Q: What does HSE06@PBE give for CsLuCdSe3 [Cmcm]?
A: The calculated smallest direct gap is 2.979 eV.

Q: What does HSE give for KSbF4 [C2]?
A: The calculated smallest direct gap is 5.760 eV.